Computed values

With mBEEF, we obtain for epsilon-W2C a DOS within ~0.2 eV of EF of 0.542 states/eV per atom.

With PBEsol, we obtain for Y3Ga2SnGe (Cm) a DOS within ~0.2 eV of EF of 0.588 states/eV per atom.